Calculated properties

formula; space group; method; remark; result; observed
C15 GdNi2; -; r2SCAN; -; "volumetric mass density 10.00 g/cc; energy above the convex hull of competing phases -13 meV/atom; atomization energy per atom 4.78 eV atom⁻¹; N(EF) 0.38 per eV per atom"; -
orthorhombic Ga4As2Se3; Imm2, orthorhombic; r²SCAN+rVV10; -; formation energy -0.57 eV atom⁻¹; -
KSn2F5; P3; r2SCAN; -; "rigidity modulus 9 GPa; Young's modulus 24 GPa"; -
C-face 3C-SiC(111) terminated with 2/3 ML CN and 1/3 ML As under +2.5% strain; -; our DFT code (LDA); counted from the hydrogen-terminated face; surface stress change -6.49 N/m; -
Si: silicon with 1 C and 1 P added, and 3 Si removed, in charge state +1, structure b3ab78; -; r2SCAN; -; energy relative to the starting structure -0.62 eV; -
trigonal Ca3N2; P-3m1, trigonal; r2SCAN; -; "volumetric mass density 2.87 g/cc; atomization energy per atom 4.03 eV atom⁻¹"; Ca3N2 (β, pseudohexagonal): density = 2.67 g/cm³ (theoretical density)
30-nm-thick silicon film containing 1×10²¹ arsenic atoms/cm³ on a wafer with 1×10¹⁷ boron atoms/cm³ after 0.012 seconds at 1250 °C with 2 times as many interstitials; -; VASP (LDA); -; "extent of dopant drive-in 5.48 nm; sheet resistance Rs 178 Ω/sq; junction slope 0.536 nm/decade; surface concentration of electrically active dopant 25.1 10¹⁹ cm⁻³"; -
schafarzikite-type ZnSb2O4; -; r²SCAN+D4; -; net magnetization 0.00 μB per atom; -